Simulation summary

r²SCAN on r²SCAN+rVV10 geometries gives a surface Ti atom (bonded to 4 O and 2 Cl; 2.6 Å below the surface's top heavy atom) of chlorinated rutile TiO2(110), with 2.6 terminal Cl and 2.6 bridging Cl per nm² (remark: less sure, as electrons probably drifted into a level that the hole pulls down) a Bader charge of Ti (with the core hole, counting its charge) of 2.02 e.